Computed values

crystal, system, functional, lowest Wiberg bond order from Mo to the ligand's phosphoryl O, highest Wiberg bond order from Mo to the ligand's phosphoryl O, Wiberg bond order from Mo to oxo, Wiberg bond order from Mo to hydroxide, Wiberg bond order from Mo to water
[MoO2(HPO4)(H2PO4)(OH)(H2O)]²⁻ dianion in the aqueous phase, "distorted octahedral, singlet, ligand bound by 2 phosphoryl O, protonated at phosphoryl O ×3; ligand, in any protonation state: phosphate", ωB97M-V/SMD//B3LYP-D4 with no outer waters, 0.22, 0.63, 1.74, 0.65, 0.21